Computed values

transition-state theory on ωB97M-V//r²SCAN+rVV10 gives the reaction SiH3(nBu) → SiH2(nBu)* + H* (with one of the surface's OH pulled off it and onto the Si in the product's settled form, so that the unit has no bond to the surface; SiH3(nBu) = butylsilane) on amorphous HfO2 with 6.7 OH per 100 Å² of surface (supercell area 1.19 nm², p_gas = 10 Pa) (remark: r2SCAN+rVV10 missed its lab check on sticking probabilities; one patch of a glass that a learned potential made; with estimated vibrations) a log10[k(250 °C)/s⁻¹] for the adsorbed precursor state reacting of 1.9. transition-state theory on optB88-vdW//r²SCAN+rVV10 predicts that the reaction Hf(NMe2)4 → C8H23HfN4* + H* (by C-H scission, on the surface's metal atoms; Hf(NMe2)4 = tetrakis(dimethylamido)hafnium) at a full inhibitor layer of aniline (bound by aniline → C6H6N* + ½ H2; 3.5 per nm²) on 0.50 ML O/W(110) in the (2×1) phase (3-fold hollow sites) (supercell area 1.70 nm², p_gas = 10 Pa) (remark: not checked against measurements; a product has no bond to the surface, and might desorb; assumes that the H is carried off; with estimated vibrations) has a log10(net TOF / s⁻¹) at 150 °C, without competing reactions of -19.1, a log10(net TOF / s⁻¹) at 250 °C, without competing reactions of -16.9 and a log10(net TOF / s⁻¹) at 350 °C, without competing reactions of -15.3. transition-state theory on optB88-vdW//r²SCAN+rVV10 gives the reaction Ru(tmm)(CO)3 → Ru(tmm)(CO)2* + CO* (Ru(tmm)(CO)3 = tricarbonyl(trimethylenemethane)ruthenium) at a full inhibitor layer of acetone (bound by acetone → C3H5O* + ½ H2; 4.4 per nm²), less one molecule per cell, on pristine Ru(0001) (supercell area 1.57 nm², p_gas = 10 Pa) (remark: not checked against measurements; a lower path may exist; from a constrained structure, not a true saddle; the inhibitors move aside, over an unknown barrier; the rate leaves out the wait in a deeper state, so may be far too fast; the top may be a constrained point on the way into the layer; with estimated vibrations) a log10(net TOF / s⁻¹) at 150 °C, without competing reactions of 0.9, a log10(net TOF / s⁻¹) at 250 °C, without competing reactions of 0.5 and a log10(net TOF / s⁻¹) at 350 °C, without competing reactions of -0.7. HSE06-D3(BJ)//r²SCAN+rVV10 predicts that the reaction Mo(CO)6 → Mo(CO)5* + CO on α-cristobalite SiO2(101) with 4.9 single silanols per nm² (1.63 nm² cell) (remark: r2SCAN+rVV10 missed its lab check on barriers) has an activation energy E_a referenced to the adsorbed state of 1.34 eV and a ΔE_TS (vs. separated reactants) of 0.73 eV. rev-vdW-DF2//r²SCAN+rVV10 gives trimethylgallium adsorbed on a full inhibitor layer of aniline (bound by aniline → C6H6N* + ½ H2; 4.5 per nm²) on clean (100)-oriented TiN surface (slab cell with a surface area of 1.78 nm²) (remark: not checked against measurements) an adsorption energy of the intact molecule, negative when bound of -0.38 eV. transition-state theory on rev-vdW-DF2//r²SCAN+rVV10 gives the reaction O-H* + HfCl4 → O-HfCl3* + HCl at a full inhibitor layer of bis(dimethylamino)dimethylsilane (bound by SiMe2(NMe2)2 + H* → SiC4H12N* + C2H7N; 2.0 per nm²), less one molecule per cell, on amorphous MoO3 with an OH density of 4.1 nm⁻², as a model of native Mo oxide (supercell area 1.46 nm², p_gas = 10 Pa) (remark: not checked against measurements; an unconfirmed saddle; one patch of a glass that a learned potential made; with estimated vibrations) a log10(net TOF / s⁻¹) at 150 °C, without competing reactions of 4.2, a log10(net TOF / s⁻¹) at 250 °C, without competing reactions of 4.1 and a log10(net TOF / s⁻¹) at 350 °C, without competing reactions of 3.8. rev-vdW-DF2//r²SCAN+rVV10 gives the reaction AlEt3 → AlEt2* + Et* (AlEt3 = triethylaluminium) at a full inhibitor layer of aniline (bound by aniline → C6H6N* + ½ H2; 5.4 per nm²) on bare Cu(111) (1.48 nm² cell) (remark: not checked against measurements; a structure isn't fully relaxed; a surface atom is drawn up, over an unknown barrier; an inhibitor lifts off the surface, over an unknown barrier; from a constrained structure, not a true saddle; includes a rearrangement of the surface; the inhibitors move aside, over an unknown barrier) a ΔE_TS (vs. separated reactants) of 3.57 eV, an activation energy E_a referenced to the adsorbed state of 4.06 eV and a ΔE_TS = E_TS(with inhibitor) − E_TS(without inhibitor), best site on each surface of 4.43 eV.